First-principles data

Task: estimate the PBEsol result for Mg2SrWO6 (#12) (remark: without LO-TO splitting).
Answer: highest Γ-point phonon frequency 843 cm⁻¹

Task: estimate the PBEsol result for NbVF6 (#139).
Answer: formation energy -2.79 eV atom⁻¹

Q: What does r²SCAN give for SrCO3 (#160) (+2% uniaxial strain along [1-100])?
A: The mean ε_trans is -0.672 %.

Q: What does DD-PBE0+SOC give for Ba2Sb2O5 (P21/c)?
A: The computed electronic band gap is 3.24 eV.

Q: What does PBEsol give for Cd4BeS5 (#119)?
A: The hole effective mass mh* harmonically averaged over directions is 0.336 mₑ, the Voigt–Reuss–Hill shear modulus is 21.44 GPa, the aggregate Young's modulus Y (VRH) is 58.08 GPa, the elastic stiffness constant C11 is 97.14 GPa and the elastic stiffness constant C12 is 38.58 GPa.

Task: estimate the PET-OMAD-S (machine-learned potential) result for KI2 (C2/m).
Answer: formation energy -1.11 eV atom⁻¹

Task: estimate the r²SCAN result for Be2HgZnSe4 (#8) (+5.4% shear strain between [100] and [010]).
Answer: lowest zone-centre optic mode frequency (negative when imaginary) 28.99 cm⁻¹, average electronic part of the relative permittivity 6.874 and n∞ (orientational average) 2.622

Q: What does r²SCAN give for WPtCu (#107)?
A: The ρλ product along [001] is 17.65 10⁻¹⁶ Ω m².